Computed values

Compound	Space group	Case	Theory	p-type DOS effective mass md* at the G₀W₀ level [mₑ]
BiNbO4	C2/c	start: r²SCAN, carriers: holes	G0W0@r2SCAN, with spin-orbit coupling where it matters, at 300 K	1.84
ilmenite-type TiSnO3	R-3	start: r²SCAN, carriers: holes	G0W0@r2SCAN, with spin-orbit coupling where it matters, at 300 K	0.51